{"formula": "Al(CH2CHCH2)(CH3)(a) → Al(CH2CHCH2)(a) + CH3(a), NiAl(110), Al/Ni termination", "xc": "optB88-vdW//rev-vdW-DF2", "remark": "this method puts whole depositions too far uphill", "reaction energy E_rxn, non-interacting separate adsorbates [eV]": 0.61}
{"formula": "OH-terminated amorphous SiO2 (4.1 OH nm⁻²)", "case": "reaction Ru(tmm)(CO)3 → Ru(tmm)(CO)2* + CO (Ru(tmm)(CO)3 = tricarbonyl(trimethylenemethane)ruthenium) at a full inhibitor layer of methanesulfonic acid (bound by MeSO3H + OH* → CH3SO3* + H2O; 3.4 per nm²), cell footprint 1.45 nm²", "xc": "optB88-vdW//r²SCAN+rVV10", "remark": "not checked against measurements; one patch of a glass that a learned potential made; the slab has a lower form", "energy of the adsorbed products relative to the separated reactants [eV]": 1.17, "reaction energy to the fully separated products, referenced to the separated reactants [eV]": 1.53}
{"formula": "clean (110) surface of tungsten", "case": "reaction Hf(NMe2)4 → C8H23HfN4* + H* (by C-H scission; Hf(NMe2)4 = tetrakis(dimethylamido)hafnium) at a full inhibitor layer of (diethylamino)trimethylsilane (bound by SiMe3(NEt2) → SiC7H18N* + ½ H2; 2.0 per nm²), less one molecule per cell,, cell footprint 1.48 nm²", "xc": "rev-vdW-DF2//r²SCAN+rVV10", "remark": "not checked against measurements", "energy of the adsorbed products relative to the separated reactants [eV]": -2.17}
{"formula": "reaction Mo(C6H6)* + O* → Mo* + cyclo[CH(O)CHCHCHCHCH]* on Mo(110)", "xc": "rev-vdW-DF2", "remark": "this method puts whole depositions too far uphill", "reaction energy E_rxn, non-interacting separate adsorbates [eV]": 1.88}
{"formula": "reaction Ti(N(CH3)2)(NH2)* → Ti(HN(CH3)2)(NH)* on N/Ti-terminated TiN(100)", "xc": "r²SCAN+rVV10//rev-vdW-DF2", "remark": "this method puts whole depositions too far uphill", "reaction energy E_rxn, non-interacting separate adsorbates [eV]": 1.37}
{"formula": "F-transfer step from adsorbed CF2 to the Cu(111) surface, CF2* → CF* + F*", "xc": "rev-vdW-DF2", "remark": "not checked against measurements", "reaction energy E_rxn, non-interacting separate adsorbates [eV]": -0.32}
{"formula": "N-transfer step from adsorbed N2O to the Co(0001) surface, N2O* → NO* + N*", "xc": "optB88-vdW//rev-vdW-DF2", "remark": "not checked against measurements", "reaction energy E_rxn, non-interacting separate adsorbates [eV]": -1.74}
{"formula": "the reaction AlBr2Cl* → AlBrCl* + Br* on Al-terminated γ-TiAl(110)", "xc": "RPBE//rev-vdW-DF2", "remark": "this method puts whole depositions too far uphill", "reaction energy E_rxn, non-interacting separate adsorbates [eV]": 0.01}
{"formula": "reaction Mo((CH3)3CNH)(NH3)* → Mo((CH3)3CNH)(NH2)* + H* on Mo/N-terminated β-Mo2N(001)", "xc": "RPBE//rev-vdW-DF2", "remark": "this method puts whole depositions too far uphill; the program warned about an electronic state", "reaction energy E_rxn, non-interacting separate adsorbates [eV]": -0.91}
{"formula": "H-transfer step from adsorbed CH3C(CH)C(CH2)CH3 to the Ru(0001) surface, CH3C(CH)C(CH2)CH3* → CH3C(C)C(CH2)CH3* + H*", "xc": "r²SCAN+rVV10//rev-vdW-DF2", "remark": "not checked against measurements", "reaction energy E_rxn, non-interacting separate adsorbates [eV]": -0.37}
{"formula": "the reaction SiICH3* → SiCH3* + I* on Si-terminated tetragonal MoSi2(112)", "xc": "RPBE//rev-vdW-DF2", "remark": "not checked against measurements; the surface itself rearranges", "reaction energy E_rxn, non-interacting separate adsorbates [eV]": -0.43}
{"formula": "OH-terminated amorphous Al2O3 (7.2 OH nm⁻²)", "case": "reaction Mo(CO)6 → Mo(CO)5* + CO at a full inhibitor layer of ethanol (bound by EtOH + OH* → C2H5O* + H2O; 5.4 per nm²), cell footprint 1.11 nm²", "xc": "optB88-vdW//r²SCAN+rVV10", "remark": "not checked against measurements; a surface atom is drawn up, over an unknown barrier; one patch of a glass that a learned potential made; the slab has a lower form", "energy of the adsorbed products relative to the separated reactants [eV]": 1.59, "reaction energy to the fully separated products, referenced to the separated reactants [eV]": 1.70}